DFT results

Formula  Space group  Theory  Mean electron effective mass [m_e]
Cs<sub>2</sub>PaUO<sub>6</sub>  #225  r²SCAN  2.30
C11H9F2N5OS  P-1  r2SCAN+rVV10  7.00
BaC<sub>2</sub>O<sub>2</sub>N<sub>2</sub>  #167  r²SCAN  3.20
SrCoF6  R-3  r2SCAN+U  10.00
Rb<sub>2</sub>NpO<sub>2</sub>Br<sub>4</sub>  #12  r2SCAN+rVV10  44.00
Ba<sub>4</sub>CaZr<sub>5</sub>O<sub>15</sub>  #121  r²SCAN  0.72
SrNb2O4  Pbcm  r²SCAN  0.98
Ag<sub>2</sub>Ga<sub>2</sub>Se<sub>3</sub>S  #5  r²SCAN  0.14
PuSbI<sub>6</sub>  #5  r2SCAN+rVV10  34.00
Fr2KScBr6  Fm-3m  r2SCAN+rVV10  3.20
Cs<sub>2</sub>RbUCl<sub>6</sub>  #59  r2SCAN+U  0.53
KTaTeO<sub>6</sub>  #163  r²SCAN  0.79